Calculated properties

clean Ru(0001), reaction [C6H17N2Si]* + Ru(dmpd)2 → dmpd* + [C6H17N2Si]Ru(dmpd)* (Ru(dmpd)2 = bis(2,4-dimethylpentadienyl)ruthenium) at a full inhibitor layer of bis(dimethylamino)dimethylsilane (bound by SiMe2(NMe2)2 → SiC6H17N2* + ½ H2; 1.9 per nm²), 1.57 nm² cell, gas at 10 Pa by transition-state theory on optB88-vdW//r2SCAN+rVV10 (remark: not checked against measurements; from a constrained structure, not a true saddle; with estimated vibrations) => log10 of the rate constant of the reaction from the adsorbed state in s⁻¹ (250 °C) -20.6
isolated neutral V–Nb atom pair, lowest electronic state found, relative to the separate atoms by scalar-relativistic PBE0 (remark: not checked against measurements) => interaction energy (0.6 Å apart) 897.4 eV, interaction energy (0.7 Å apart) 522.9 eV, interaction energy (0.8 Å apart) 297.3 eV, interaction energy (0.9 Å apart) 170.5 eV, interaction energy (1 Å apart) 99.25 eV, interaction energy (1.1 Å apart) 57.77 eV
SiHBr₂* → SiHBr* + Br* on the Si-terminated (101̄1) surface of hexagonal MoSi₂ by RPBE//rev-vdW-DF2 (remark: not checked against measurements; the surface itself rearranges) => reaction energy (each species adsorbed separately) -0.70 eV
a-In–Ga–Zn–O with cation ratio In:Ga:Zn = 1:1:4, Zn atom (with a share of the trapped electrons; neighbours O at 1.87, 2.00 and 2.49 Å; nearest metal Zn at 2.48 Å; 1.58 Å from the defect) at an O vacancy holding one H (charge -1; as H on metal; the missing O was bonded to 1 In, 1 Ga and 2 Zn; nearest metals Zn at 1.6 Å, In at 1.6 Å, Zn at 2.1 Å, Zn at 2.4 Å and Ga at 2.9 Å) by r2SCAN (remark: such values missed their lab check; a learned potential made the glass; it may ionize in a larger cell; metals trap two of the electrons, and in HSE06 such forms are almost never as stable as charge +1) => quadrupole coupling C_Q of ⁶⁷Zn 39.1 MHz, field-gradient asymmetry η 0.54
amorphous SiO₂ surface with an OH density of 4.1 nm⁻², reaction O-H* + HfCp2Me2 → O-Hf(C5H5)2Me* + CH4 (HfCp2Me2 = bis(cyclopentadienyl)dimethylhafnium) at a full inhibitor layer of (dimethylamino)trimethylsilane (bound by SiMe3(NMe2) + H* → SiC3H9* + C2H7N; 2.8 per nm²), less one molecule per cell,, 1.45 nm² cell, gas at 10 Pa by transition-state theory on rev-vdW-DF2//r2SCAN+rVV10 (remark: not checked against measurements; one patch of a glass that a learned potential made; the slab has a lower form; with estimated vibrations) => Arrhenius activation energy of the reaction from the adsorbed state (250 °C) 1.03 eV, log10 of the rate constant of the reaction from the adsorbed state in s⁻¹ (250 °C) 1.6, log10 of the reverse rate constant in s⁻¹ (250 °C) -7.9, log10 of the reaction probability per collision (250 °C) -10.5
wurtzite AlN with In on 16.7% of the cation sites, (0001) film at +2% biaxial strain, one quasi-random Al40In8N48 cell, single domain by r2SCAN+rVV10 (remark: this method missed its lab check) => piezoelectric constant d33,f of a clamped film (along its normal) 5.60 pm/V
baddeleyite (ZrO₂), copper atom occupying a zirconium lattice site, charge 0, spin 1/2, about C1 symmetry, nucleus: O with 2 Zr at 2.08 to 2.11 Å and 1 O at 2.38 Å, with the most spin by PBEsol on HSE06 geometries => isotropic ¹⁷O hyperfine coupling a -23.3 MHz, axial ¹⁷O hyperfine coupling b (A∥ = a + 2b) -93.4 MHz, quadrupole coupling eQVzz/h of ¹⁷O -9.70 MHz, net spin on the atom (in its Voronoi cell) 0.623 electrons
the gas-phase ion-pair formation e⁻ + InHF → InH⁺ + F⁻ + e⁻ by ωB97M-V//ωB97X-D3(BJ) (remark: not checked against measurements) => thermochemical threshold energy at 0 K 8.27 eV
clean Mo(110), O atom (bonded to C, and to 2 Mo of the surface; one of 2 alike) of intact adsorbed tricarbonyl(1,3-cyclohexadiene)ruthenium, coverage 0.89 per nm² by RPBE ΔSCF on r2SCAN+rVV10 geometries (remark: its lab check passed, but had no case like this) => core-level O 1s binding energy (from the Fermi level, calibrated to one measured line) 531.37 eV
gas-phase reaction SiHCl3 + NH3 → SiHCl2(NH2) + HCl by PBE0-D3(BJ) => magnitude of the transition state's imaginary frequency 173 cm-1, N-H distance in the transition state (breaking bond) 1.122 Å, Si-Cl distance in the transition state (breaking bond) 2.913 Å, Cl-H distance in the transition state (forming bond) 1.754 Å, Si-N distance in the transition state (forming bond) 1.827 Å
clean Rh(111), N atom (bonded to H, C and N, and to Rh of the surface) of intact adsorbed benzotriazole, coverage 1.01 per nm² by r2SCAN ΔSCF on r2SCAN+rVV10 geometries (remark: its lab check passed, but had no case like this) => core-level N 1s binding energy (from the Fermi level, calibrated to one measured line) 400.25 eV
one Sn atom on free-standing pristine hexagonal bilayer SiO2 by rev-vdW-DF2 on r2SCAN+rVV10 geometries (remark: the same calculation in r2SCAN+rVV10 missed its lab check) => binding energy (at its deepest site, against the free atom, positive if bound) 0.24 eV, energy relative to the free atom (at the transition state for passing through) 1.49 eV